a free-standing (001) film of 6 cation layers cut from tetragonal (P42/nmc) ZrO2, indexed on a 3.6 × 3.6 × 5.2 Å cell, with 1 × (O replaced by NH) on each face per 26 Å² cell by HSE06 on r2SCAN+rVV10 geometries (remark: not checked against measurements; the bare film is only metastable) → ΔE per O → NH substitution vs. the bare slab (NH₃ in, H₂O out, negative if favorable) 1.049 eV
unsupported (101) nanosheet comprising 5 cationic layers of t-Hf₀.₅Zr₀.₅O₂ (P42/nmc), indexing cell 3.6 × 3.6 × 5.2 Å, alternate-plane Hf/Zr order, adsorbate per face: 4 O as peroxide per 45 Å² by one-shot HSE06 on r2SCAN+rVV10 orbitals and geometries (remark: not checked against measurements; the bare film is only metastable; it may have no barrier to the lower form; only metastable) → reaction energy per O added to the bare film as a peroxide from O₂ (negative if favourable) 0.669 eV, IE shift vs. bare film (from bulk E_v, avg. of both faces) 0.29 eV
a free-standing (001) film of 6 cation layers cut from tetragonal (P42/nmc) HfO2, indexed on a 3.6 × 3.6 × 5.2 Å cell, with 1 NH3 taken up on each face per 25 Å² cell by one-shot HSE06 on r2SCAN+rVV10 orbitals and geometries (remark: not checked against measurements; the film left that phase as it relaxed, and what it became depends on the search; the bare film is only metastable) → energy of adsorption on the initially bare film, per NH₃ (negative when energetically favoured) -1.582 eV